Calculated properties

- alpha-Al2O3, Fe interstitial defect (Fe_i), charge +1, spin 3/2, about Ci symmetry, nucleus: Al with 6 O at 1.83 to 2.03 Å, 2.82 Å from the atom with the most spin, mean of 2 alike: HSE06 ²⁷Al quadrupolar coupling constant 1.93 MHz, quadrupole asymmetry parameter 0.88, Voronoi spin population of the atom -0.001 electrons, l = 1 component of the spin population in the atom's PAW sphere -0.001 electrons
- diamond cubic Si [Fd-3m], interstitial C, neutral, 1e20 defects/cm³: r2SCAN + T-matrix and Boltzmann transport (remark: this method missed its lab check; rough, as its electronic state depends on the k-points; rough, as an atom is too loosely held to be harmonic) mean phonon scattering rate at 1 THz due solely to defect-induced IFC changes 0.55 ns⁻¹, mean phonon scattering rate at 1.5 THz due solely to defect-induced IFC changes 3.7 ns⁻¹, mean phonon scattering rate at 2 THz due solely to defect-induced IFC changes 20 ns⁻¹, mean phonon scattering rate at 3 THz due solely to defect-induced IFC changes 240 ns⁻¹, mean phonon scattering rate at 4 THz due solely to defect-induced IFC changes 130 ns⁻¹, mean phonon scattering rate at 6 THz due solely to defect-induced IFC changes 86 ns⁻¹
- gaseous Ag(C2H4), name: (ethylene)silver: ωB97M-V without VV10//ωB97X-D3(BJ) dipole moment μ 2.43 D
- amorphous HfO2 film surface with an areal OH density of 6.7/nm², reaction OH* + aniline → NHPh* + H2O, A = 1.19 nm² per cell: ωB97M-V//r2SCAN+rVV10 (remark: r2SCAN+rVV10 missed its lab check on barriers; one patch of a glass that a learned potential made) ΔE‡ (from the adsorbed state) 1.20 eV, TS energy relative to separated reactants -0.29 eV
- 4H-SiC, S substitutional on Si (S_Si), 4H polytype, charge 0, on the Si site with 4 C at 1.88 to 1.89 Å, atom: C with 3 Si at 1.77 to 1.78 Å, 2.5 Å from the defect: PBEsol ΔSCF on r2SCAN geometries (remark: such values missed their lab check) C 1s core-level shift relative to the same site in the perfect crystal -1.84 eV, C 1s core-level shift with respect to the site-averaged pristine bulk value -1.87 eV
- the reaction CCHCHC(CH)CHC* → CCHCHC(C)CHC* + H* on Rh(111): rev-vdW-DF2 (remark: not checked against measurements) reaction energy with each species adsorbed separately -0.15 eV
- TaN [P-6m2], cleavage on the (11-20) plane, WC-type structure, with a stepped cut in a cell of 2.88 × 10.17 Å: RPBE on rescaled r2SCAN geometries (remark: not checked against measurements) relaxed W_sep (two-surface total, lowest-energy r2SCAN geometry found) 5.09 J/m^2
- CH3CHCH2(ads) → CH3CHCH(ads) + H(ads) on the Mo(110) surface: optB88-vdW//rev-vdW-DF2 (remark: not checked against measurements) reaction energy with each species adsorbed separately -0.48 eV
- gas-phase dissociation SeCl(SMe) → SeCl + SMe: PBE0-D3(BJ)//ωB97X-D3(BJ) (remark: not checked against measurements) dissociation energy at 0 K 2.47 eV
- Mg5In2 [Ibam], r2SCAN structure, axes c < a < b: r2SCAN + Boltzmann transport with a constant relaxation time (remark: this method missed its lab check on Hall coefficients for a constant mean free path) ordinary RH at 295 K (H ∥ a, low-field limit, negative if electron-like) -1.32 ×10⁻¹⁰ m³/C, ordinary low-field Hall coefficient RH for B ∥ b at 295 K (negative for electrons) -1.67 ×10⁻¹⁰ m³/C, ordinary Hall coefficient R0 in the low-field limit (T = 295 K, H ∥ c, negative for electrons) 0.217 ×10⁻¹⁰ m³/C, ordinary Hall effect (OHE) coefficient averaged over orientations at 295 K (weak field, negative for electrons) -0.926 ×10⁻¹⁰ m³/C
- SiHCl(ads) → SiH(ads) + Cl(ads) on Si-terminated C54-phase TiSi2(111): RPBE//rev-vdW-DF2 (remark: no saddle, as the path falls straight to the products) barrier along the proposed path, relative to the adsorbed reactant 0.80 eV
- gas-phase EI fragmentation Ru(OAc) + e⁻ → [OAc]⁺ (rearrangement ion) + Ru + 2e⁻: PBE0-D3(BJ)//ωB97X-D3(BJ) (remark: not checked against measurements; an atom's spin-orbit lowering may be too small) thermodynamic threshold energy at 0 K 11.29 eV
- TiN(001)/amorphous ZrO2/TiN(001), Zr atom (bonded to 7 O at 2.06 to 2.43 Å and 1 N at 2.82 Å; 2.9 Å into the amorphous ZrO2 from the electrode's outer plane) in a stack: r²SCAN (remark: one small model of the interface; the stack has a lower, rebuilt form) net atomic charge of Zr from Bader analysis of the ground state 2.70 e, number of screening electrons drawn onto the core-hole atom in states within roughly 1 eV of the Fermi energy 0.69
- CClI3⁺(g) dissociating from its rearranged geometry to CClI2(g) and I⁺(g): ωB97M-V//ωB97X-D3(BJ) (remark: not checked against measurements) E_diss at 0 K 2.77 eV
- an isolated pair of neutral N and Cl atoms, lowest electronic state found, head-on collision, by centre-of-mass energy: scalar-relativistic PBE0 (remark: not checked against measurements) minimum approach distance at an energy of 1 eV 1.234 Å, minimum approach distance at an energy of 3 eV 1.183 Å, minimum approach distance at an energy of 10 eV 1.074 Å, minimum approach distance at an energy of 30 eV 0.929 Å, minimum approach distance at an energy of 100 eV 0.735 Å, minimum approach distance at an energy of 300 eV 0.519 Å
- H/β-Ga2O3(010) (reconstructed, no other adsorbates, H coverage 14.6 nm⁻²), reaction 1/2 H2(g) → H(surface), surface area of 1.37 nm² per cell: RPBE//r2SCAN+rVV10 (remark: not checked against measurements; a rebuilt layer, which a real surface needn't reach) mean ΔE_rxn from zero up to this coverage -0.20 eV, coverage-averaged reaction energy, 10.2 nm⁻² → this coverage 0.03 eV